Simulation summary

DFT-r2SCAN gives the Sigma 57 (871)[-111] symmetrical tilt GB in tungsten with the bcc structure (remark: not checked against measurements) a W_sep (work of separation) of 5.31 J m-2.